{"formula": "bare Ru(0001)", "case": "reaction [C6H15O3Si]* + Hf(NMe2)4 → NMe2* + [C6H15O3Si]Hf(NMe2)3* (Hf(NMe2)4 = tetrakis(dimethylamido)hafnium) at a full inhibitor layer of trimethoxy(propyl)silane (bound by Si(nPr)(OMe)3 → SiC6H15O3* + ½ H2; 1.9 per nm²), 1.57 nm² cell", "xc": "r2SCAN+rVV10", "remark": "an unconfirmed saddle", "Bader atomic charge of the Ru atom taking part in the reaction, at the transition state [e]": 0.14, "Bader atomic charge of the O atom taking part in the reaction, at the transition state [e]": -1.43, "Bader atomic charge of the Hf atom taking part in the reaction, at the transition state [e]": 2.46, "Bader atomic charge of the N atom taking part in the reaction, at the transition state [e]": -1.09}